Simulation summary

Crystal & System & Theory & Remark & NQCC C_Q for ¹⁷O [MHz] & EFG tensor asymmetry \\
\hline
InGaZnO4 quenched into the amorphous state at 3 K ps⁻¹ & O atom (bonded to 1 Ga and 2 Zn at 1.80 to 1.92 Å), defect-free, quenched sample 2 & r²SCAN & such values missed their lab check; a learned potential made the glass & 3.90 & 0.28 \\